{"compound": "Ti₂N (dititanium nitride)", "space_group": "P4₂/mnm", "system": "Ag diffusion by exchange with a vacancy, substitutional on the Ti site, paired with V_Ti", "method": "RPBE on r²SCAN geometries", "remark": "not checked against measurements; the host rearranges differently round the pair and the lone vacancy", "solute–vacancy binding enthalpy at 0 K (positive when the pair is bound) [eV]": 0.80}
{"compound": "amorphous InGaZnO4 of low density (4.75 g/cm³)", "system": "O atom (bonded to 1 In, 1 Ga and 1 Zn at 1.85 to 2.02 Å), defect-free, quenched sample 6", "method": "r2SCAN meta-GGA", "remark": "such values missed their lab check; a learned potential made the glass", "¹⁷O quadrupole coupling constant (C_Q) [MHz]": 5.51, "electric field gradient asymmetry parameter": 0.37}
{"compound": "SiF₄ adsorbate on Ru(0001)", "method": "detailed balance with unit sticking on r²SCAN+rVV10//rev-vdW-DF2", "remark": "the same calculation in rev-vdW-DF2 missed its lab check on binding energies", "common logarithm of the desorption rate coefficient k_des in s⁻¹ at 200 °C": 11.7, "common logarithm of the desorption rate coefficient k_des in s⁻¹ at 300 °C": 12.2, "common logarithm of the desorption rate coefficient k_des in s⁻¹ at 400 °C": 12.4}
{"compound": "Ruddlesden-Popper Sr₂TiO₄ with Sr-site Ca substitution (x = 1/4 per formula unit)", "system": "stress-free, space group Cm, the ideal Ruddlesden-Popper cell's axes a ≤ b", "method": "DFT-LDA", "remark": "not checked against measurements; the cell is polar, so this may be a frozen ferroelectric's response; includes local shifts around the defects", "ionic polarization P_ion (nominal charges) [μC/cm2]": 4.2}
{"compound": "RhSi (rhodium silicide)", "space_group": "P2₁3", "system": "complex of one Rh atom on an Si site and one Si vacancy", "method": "RPBE", "remark": "not checked against measurements", "pair binding energy (energy released on pairing) for Si vacancy and Rh on Si's site [eV]": 0.18}
{"compound": "ZnO (P63mc) at a doping level of 1.2×10²¹ cm⁻³ (2.78% substitution of Zn by Al)", "system": "periodic dopants in charge state q = 0, undoped lattice parameters from r2SCAN, w/o SOC", "method": "TASK on r²SCAN geometries", "remark": "not checked against measurements", "penetration of the Fermi level into the conduction band [eV]": 1.132}
{"compound": "otherwise H-saturated Si(001)(2×1)", "system": "reaction GeCl2(g) → GeCl2* (addition to dangling bonds; the Ge atom bridges the two sites) at the two atoms of one dimer (bare Si and bare Si), periodic surface cell, 2.36 nm²", "method": "transition-state theory on HSE06-D3(BJ)//r²SCAN+rVV10", "remark": "r2SCAN+rVV10 missed its lab check on barriers; a barrierless path may exist; a lower path may exist", "log₁₀ of the first-order rate constant for reaction from the adsorbed state, in s⁻¹, at 400 °C": 2.0, "log₁₀ of the first-order rate constant for reaction from the adsorbed state, in s⁻¹, at 600 °C": 4.5, "log₁₀ of the first-order rate constant for reaction from the adsorbed state, in s⁻¹, at 800 °C": 6.0, "log₁₀ of the first-order rate constant for reaction from the adsorbed state, in s⁻¹, at 1000 °C": 7.1}
{"compound": "hexagonal lanthanum oxide", "system": "complex of a vacant O site and substitutional N on the O site, at the global minimum of its migration energy profile", "method": "DD-r²SCAN", "remark": "a rival form or path lies close; not checked against measurements", "lowest of the three principal elastic dipole components, charge -1, Fermi level pinned to the VBM (positive = lattice dilation) [eV]": 6.1, "middle eigenvalue of the elastic dipole tensor, charge state -1, E_F at the valence band maximum (positive for lattice expansion) [eV]": 10.1, "largest elastic dipole eigenvalue at charge -1, Fermi energy at the valence-band maximum (positive if the lattice expands) [eV]": 10.6}
{"compound": "bare monoclinic WO₃(001) substrate", "system": "ordered monolayer of the amine C10H6F17N (R-NH2 → RNH2*, R = 1H,1H,2H,2H-perfluorodecyl), Γ = 3.69 molecules nm⁻², 2/cell", "method": "r²SCAN+rVV10 on rev-vdW-DF2 geometries", "remark": "not checked against measurements", "per-molecule reaction energy ΔE_r (from the uncoated surface and gaseous reactant, ΔE_r < 0 favorable) [eV]": -2.43}
{"compound": "amorphous oxide with a metal composition of In:Ga:Zn = 5:1:6", "system": "O atom (bonded to 2 In and 2 Zn; to 2 In and 1 Zn without the defect; 3.29 Å from the defect) at an O vacancy holding one H (charge -1; as H on metal; the missing O was bonded to 3 In; nearest metals In at 1.9 Å, In at 2.2 Å, In at 2.4 Å, In at 2.5 Å and Ga at 3.6 Å)", "method": "r2SCAN meta-GGA", "remark": "not checked against measurements; a learned potential made the glass; it may ionize in a larger cell; metals trap two of the electrons, and in HSE06 such forms are almost never as stable as charge +1; includes a lasting rearrangement of the glass; without the cell's charged background, about 0.2 eV higher per unit of positive charge; with the core hole its sign may differ", "initial-state ΔBE(O 1s) vs. the O mean in the defect-free film [eV]": -0.31, "O 1s binding energy shift in the initial-state approximation, relative to the same atom without the defect [eV]": 0.02}
{"compound": "AlHCl(ads) → AlCl(ads) + H(ads) on Al-terminated Al₃Ti(110)", "method": "r²SCAN+rVV10//rev-vdW-DF2", "remark": "the same calculation in rev-vdW-DF2 missed its lab check", "activation energy (E_a) relative to the adsorbed reactant state [eV]": 0.40}
{"compound": "alpha-alumina", "space_group": "R3̄c", "system": "substitutional W on the Al site, lowest-energy structure taken separately for each charge", "method": "HSE06 hybrid DFT", "remark": "the supercell may bias an open shell's anisotropy; not checked against measurements", "strain derivative of the defect formation energy, dE_f/dε, for biaxial tension in the (001) plane, q = +2, E_F at the VBM [meV/%]": -64, "lowest slope of formation energy vs. tensile strain among defect orientations, uniaxial stress along [100], charge +2, Fermi level at the valence band maximum [meV/%]": -42, "upper limit over orientations of the formation energy vs. tensile strain slope, uniaxial stress along [100], charge +2, Fermi energy at the valence band edge [meV/%]": 4}
{"compound": "gas-phase dissociative electron attachment e⁻ + SiCl2(NHtBu) → SiCl(NHtBu) + Cl⁻", "method": "ωB97M-V//ωB97X-D3(BJ)", "remark": "not checked against measurements", "0 K thermochemical threshold energy [eV]": -1.00}
{"compound": "beta1-Cu₃Al", "space_group": "Fm3̄m", "method": "LAK", "remark": "not checked against measurements; the lattice has imaginary phonons at 295 K in one or more functionals", "Fermi surface area (both spin channels included) [Å⁻²]": 42.5, "mean Fermi velocity v_F [×10⁵ m/s]": 12.4, "N(E_F) [states/(eV atom)]": 0.257}
{"compound": "amorphous oxide with a metal composition of In:Ga:Zn = 4:1:1", "system": "O atom (bonded to 4 In; 2.83 Å from the defect) at an O vacancy holding one H (charge +1; as H on metal; the missing O was bonded to 4 In; nearest metals In at 2.0 Å, In at 2.1 Å, In at 2.2 Å, In at 2.8 Å and In at 3.7 Å)", "method": "HSE06 on r²SCAN geometries", "remark": "such values missed their lab check; a learned potential made the glass", "¹⁷O quadrupole coupling constant (C_Q) [MHz]": 1.53}
{"compound": "Cu", "space_group": "Fm-3m", "system": "randomly placed Al atoms on Cu sites, 12.0 per 100 lattice sites, atoms at rest, averaged over directions", "method": "r²SCAN + Kubo-Greenwood on PBEsol geometries", "remark": "not checked against measurements", "ρ_0 [μΩ cm]": 9.3, "specific residual resistivity of the defects ρ_0/c [μΩ cm per % of sites]": 0.77}
{"compound": "CoSi₂ (cobalt disilicide)", "space_group": "Fm3̄m", "system": "substitutional Fe on the Si site", "method": "RPBE", "on-site magnetic moment of the Fe point defect, component along the net moment of the supercell [μB]": 2.10}
{"compound": "1,2,4-triazole adsorbed on α-cristobalite SiO2(101) with 4.9 single silanols per nm²", "system": "non-dissociative adsorption, θ = 0.61 nm⁻²", "method": "r²SCAN+rVV10", "shortest hydrogen bond donated by surface O-H groups, H···N distance [Å]": 1.77, "largest adsorption-induced change in N-H bond length [Å]": 0.013, "largest adsorption-induced change in C-N bond length [Å]": -0.012, "largest Δd(N-N) on adsorption [Å]": 0.001}
{"compound": "face-centered cubic gold", "system": "at the r2SCAN equilibrium geometry", "method": "LAK", "mean Fermi velocity v_F [×10⁵ m/s]": 15.0}
{"compound": "Mo", "space_group": "Im-3m", "system": "under a constant hydrostatic tension of 2 GPa, in shear on (112) along [-1-11], other stresses relaxed, stress and strain counted from the hydrostatic state", "method": "RPBE", "τ_true(γ = 19.2%) [GPa]": 14.4, "τ_true(γ = 21%) [GPa]": 13.8}
{"compound": "gaseous Ni(CO)(PMe3)", "system": "name: carbonyl(trimethylphosphine)nickel", "method": "r²SCAN-D4//ωB97X-D3(BJ)", "remark": "not checked against measurements; the double hybrid and the other functionals disagree", "vertical IP [eV]": 6.72, "IE_ad [eV]": 6.64}
{"compound": "CH₃CCHC(CH₂)O/ScSi(010) (Sc/Si-terminated, axis convention c < a < b)", "method": "rev-vdW-DF2", "q_Bader(ads) [e]": -1.67, "ΔWF on adsorption, 1.16 nm² per adsorbate [eV]": 0.50, "highest unscaled harmonic adsorbate frequency ω_max [cm-1]": 3105}
{"compound": "amorphous oxide with a metal composition of In:Ga:Zn = 2:1:1", "system": "In atom (neighbours O at 2.09, 2.13, 2.15, 2.60 and 2.61 Å; nearest metal Zn at 3.04 Å; 2.01 Å from the defect) with the most spin in its sphere at an O vacancy (charge +1; the missing O was bonded to 2 In and 2 Zn; nearest metals Zn at 1.8 Å, Zn at 1.9 Å, In at 2.0 Å, In at 2.4 Å and Ga at 3.7 Å)", "method": "r2SCAN meta-GGA", "remark": "a learned potential made the glass; it may ionize in a larger cell; this form is never the stable one in HSE06", "N_s↑ − N_s↓ in the atom's PAW sphere [electrons]": 0.062, "l = 1 projected spin population in the atom's PAW augmentation sphere [electrons]": 0.033, "d-projected spin population within the atomic PAW sphere [electrons]": 0.004}
{"compound": "Ge (germanium)", "space_group": "Fd3̄m", "system": "[100] tensile deformation with full transverse and shear relaxation", "method": "r2SCAN meta-GGA", "transverse strain along [010] at 15% tensile strain [%]": -2.5, "transverse strain along [010] at 17.5% tensile strain [%]": -2.8, "transverse strain along [010] at 20% tensile strain [%]": -3.2, "transverse strain along [010] at 22.5% tensile strain [%]": -3.5, "transverse strain along [010] at 25% tensile strain [%]": -3.9, "transverse strain along [010] at 27.5% tensile strain [%]": -4.4}